polar Pca2₁ phase of HfO2 with 18.8 cat.% Pr and compensating vacancies on 4.69% of O sites, 0 GPa, Hf26Pr6O61 quasirandom supercell, single configuration, single domain, 1-axis on the long axis, 3-axis on the polarization vector as defined from cubic fluorite / DFT-LDA (remark: not checked against measurements; the polar phase is strongly distorted) / piezoelectric strain constant d33: -2.0 pm/V / piezoelectric strain constant d31: -1.0 pm/V / piezoelectric strain constant d32: -0.1 pm/V / piezoelectric strain constant d15: 1.7 pm/V / piezoelectric strain constant d24: 6.0 pm/V / d33,f of a substrate-clamped film along the c axis: -2.45 pm/V
polar Pca2₁ Hf0.5Zr0.5O2 with cation-site Sc and anion-site F fractions of 3.12% and 1.56% respectively, 0 GPa, Zr16Hf15ScO63F quasirandom supercell, single configuration, single domain, 1-axis on the long axis, 3-axis on the polarization vector as defined from cubic fluorite / GGA-PBEsol (remark: not checked against measurements) / piezoelectric strain constant d33: -2.1 pm/V / piezoelectric strain constant d31: -2.4 pm/V / piezoelectric strain constant d32: -2.4 pm/V / piezoelectric strain constant d15: -2.9 pm/V / piezoelectric strain constant d24: 8.2 pm/V / d33,f of a substrate-clamped film along the c axis: -3.69 pm/V
polar Pca2₁ HfO2 with cation-site La and anion-site F fractions of 12.5% and 6.25% respectively, 0 GPa, Hf28La4O60F4 quasirandom supercell, single configuration, single domain, 1-axis on the long axis, 3-axis on the polarization vector as defined from cubic fluorite / r²SCAN (remark: not checked against measurements) / piezoelectric strain constant d33: -0.9 pm/V / piezoelectric strain constant d31: -5.1 pm/V / piezoelectric strain constant d32: -1.2 pm/V / piezoelectric strain constant d15: -3.5 pm/V / piezoelectric strain constant d24: 6.9 pm/V / d33,f of a substrate-clamped film along the c axis: -2.84 pm/V
polar Pca2₁ phase of HfO2 with 18.8 cat.% Ho and compensating vacancies on 4.69% of O sites, 0 GPa, Hf26Ho6O61 quasirandom supercell, single configuration, single domain, 1-axis on the long axis, 3-axis on the polarization vector as defined from cubic fluorite / GGA-PBEsol (remark: not checked against measurements; the polar phase is strongly distorted) / piezoelectric strain constant d33: -1.1 pm/V / piezoelectric strain constant d31: 4.2 pm/V / piezoelectric strain constant d32: -0.2 pm/V / piezoelectric strain constant d15: 6.3 pm/V / piezoelectric strain constant d24: 10.6 pm/V / d33,f of a substrate-clamped film along the c axis: 0.15 pm/V
Pca2₁ ZrO2 with Mg on 6.25% and Ta on 12.5% of the cation sites, 0 GPa, Zr26Ta4Mg2O64 quasirandom supercell, single configuration, single domain, 1-axis on the long axis, 3-axis on the polarization vector as defined from cubic fluorite / DFT-LDA (remark: not checked against measurements) / piezoelectric strain constant d33: -3.4 pm/V / piezoelectric strain constant d31: -1.7 pm/V / piezoelectric strain constant d32: -2.7 pm/V / piezoelectric strain constant d15: -2.0 pm/V / piezoelectric strain constant d24: 9.9 pm/V / d33,f of a substrate-clamped film along the c axis: -4.93 pm/V
polar orthorhombic (Pca21) HfO2 with Se on 3.12% of the anion sites, fully relaxed Hf32O62Se2 supercell, single-domain, x_1 along the long axis and x_3 along P, with P referenced to fluorite / GGA-PBEsol (remark: not checked against measurements) / piezoelectric strain constant d33: -2.8 pm/V / piezoelectric strain constant d31: -0.4 pm/V / piezoelectric strain constant d32: -4.2 pm/V / piezoelectric strain constant d15: -2.4 pm/V / piezoelectric strain constant d24: 11.3 pm/V / d33,f of a substrate-clamped film along the c axis: -4.49 pm/V